With LDA, we obtain for CoPd2Ni in Pmmm a theoretical Eg of 0.00 eV.

With PBE+D3(BJ), we obtain for monoclinic TiSn2S4Se2 in C2/m, #12 an average interlayer spacing of 5.760 angstrom.

With r2SCAN, we obtain for an atomically thin sheet of ordered W0.5Mo0.5STe (in-plane strain εxx = εyy = +2.4%) a CBM depth below vacuum of 4.03 eV.

With PBE+D3(BJ), we obtain for an atomically thin sheet of monoclinic Bi3SbTe6 in Pm, #6 (2 monolayers) a theoretical smallest direct gap of 0.538 eV.

Calculations on monoclinic ordered Hf0.5Zr0.5S0.5Se1.5 in C2/m, #12 with r²SCAN+D3(BJ) yield a lattice parameter a of 25.34 angstrom, a cell parameter along the b axis of 3.732 angstrom, a c lattice constant of 6.459 angstrom, a D_calc of 6.055 g/cm^3, a mean nearest-neighbor separation of 2.632 angstrom and an angle between the a and c axes of the conventional cell of 104.7 deg.

Calculations on a slab cut parallel to the (010) plane of V2O5 (thickness ≈ 12 Å, S substituted for the outermost O) with HSE06 yield a CBM depth below vacuum of 5.29 eV.

Calculations on a monoclinic Al3BP4(010) slab in Cm, #8 (film 9.3 angstroms in thickness) with PBE0@PBE yield a valence band maximum below the vacuum level of 6.27 eV.

Calculations on a neutral vacant Te site (site 3 of 3) in rhombohedral ordered HgSe0.25Te0.75 in R3m, #160 (simulation box of 32 atoms) with LDA yield a theoretical E_LUMO − E_HOMO of 0.000 eV.